Simulation summary

Task: estimate the DFT (PBEsol) result for the (010) facet of Hf1 N3 V1 Zr1 (space group Imm2, #44) (8.9 Å film).
Answer: vacuum work function 2.6 eV

Q: What does DFT (PBEsol) give for the (101) surface of HoCuAs2 (space group P4/nmm) (3.6 Å film)?
A: The vacuum work function is 4.3 eV.

Q: What does HSE06 hybrid DFT give for the (100) facet of Ru2 Sn1 U2 (space group P4/mbm, #127) (7.5 Å film)?
A: The vacuum work function is 3.2 eV.

Q: What does SOGGA give for the (001) surface of Co5Ga6 (space group Immm) (18.0 Å film)?
A: The vacuum work function is 4.7 eV.

Task: estimate the DFT (PBEsol) result for the (11-20) surface of BaIrRhCu (space group R3m) (6.5 Å film).
Answer: vacuum work function 3.6 eV

Task: estimate the r2SCAN+D4 result for the (10-10) surface of Mg3Ag2Ga4Al2 (space group P-3m1) (7.6 Å film).
Answer: vacuum work function 4.3 eV

Task: estimate the HISS result for the (110) surface of AuSn5P4 (space group I4/mmm) (11.1 Å film).
Answer: vacuum work function 4.6 eV

Task: estimate the HSE06 hybrid DFT result for the (100) facet of Ni6 Pt1 Zn2 (space group C2/m, #12) (7.6 Å film) (remark: doubtful).
Answer: vacuum work function 4.2 eV